orthorhombic Mg2STe3Zn2 [No. 25] by SevenNet-0 (machine-learned potential) -> heat of formation -0.8 eV/atom
LaY5Sc2O12 [P1] by LDA (remark: doubtful: it includes the strain energy of another functional's geometry) -> heat of formation -3.9 eV/atom